DFT results

At the HSE06 level, C20H19N (space group P-1) shows a calculated Eg^dir of 4.01 eV and a bandgap calculated with spin–orbit coupling (SOC) of 3.99 eV.

According to r2SCAN+rVV10 shifted to the HSE06 gap, Zn(IO3)2·2H2O (space group P-1) has an E_onset (direct absorption, α = 1/μm) of 5.22 eV, a calculated blueshift of the absorption onset from the bandgap of 0.45 eV, an E_onset (direct absorption, α = 10/μm) of 5.38 eV, a direct-transition absorption coefficient α(589 nm) of 0.00 per μm and an ideal solar cell efficiency for a 0.5 μm thick absorber with direct absorption only of 0.0 %.

At the HSE06 level, C2N3S3 (space group P21/c) shows a max. abs. magnetic moment per N atom (within atomic spheres) of 0.31 Bohr magnetons.

According to r²SCAN, Bi2ZnF11 (space group Ibam) has an unscreened Drude plasma energy of 2.06 eV, a lowest bare plasma energy over all polarisations of 1.41 eV, a lowest-energy plasmon of 1.43 eV, a width of the transparent region above the plasmon frequency of 1.01 eV, a solar absorptance of an opaque sample of 76 % and a visible transmittance T_vis at a film thickness of 10 nm of 93 %.

At the r²SCAN level, TiTa14Cr (space group Cmmm) shows a nearest-neighbour bond length d(Ta–Cr) of 2.79 Å, a minimum Ta–Ta interatomic distance of 2.82 Å and a nearest-neighbour bond length d(Ti–Ta) of 2.82 Å.

According to r²SCAN, Ca3ZnGa2 (space group Cmmm) has a product of resistivity and electron mean free path along the least favourable axis of 12.3 ×10⁻¹⁶ Ω m².

At the r²SCAN level, KGdPdO3 (space group C2/m) shows an effective electron mass in the b direction of 0.18 mₑ and an effective mass mn* for electrons 6° away from the a axis of 35 mₑ.

At the r²SCAN level, Na2Cu4S3 (space group C2/m) shows a calculated Eg^dir of 0.13 eV.